{"compound": "m-hafnium oxide", "system": "W_Hf-Lu_Hf complex, charge -1, spin 1, about C1 symmetry, nucleus: W with 7 O at 1.99 to 2.19 Å, part of the defect and with the most spin", "method": "DD-PBE0 on HSE06 geometries", "remark": "transition-metal guests' couplings missed their lab check; the orbital term is left out, and may be large; the isotropic part lacks core polarization", "anisotropic ¹⁸³W hyperfine coupling constant b (A∥ = a + 2b) [MHz]": 10.1}